compound  symmetry  method  remark  energy of mixing from Bi2Sb2SeTe5 and Bi2As2SeTe5 in the P2/m structure [meV/atom]
AsBi₂SbSeTe₅  Pm  PBEsol+D3  doubtful: it includes the strain energy of another functional's geometry  -0.833